DFT results

DFT (r2SCAN) gives Ba4Sr3Au (space group No. 123) a magnetization M of 0.07 Bohr magnetons per atom.
DFT (r2SCAN) gives La4Pd2N (space group C2/m) a magnetization M of 0.00 Bohr magnetons per atom.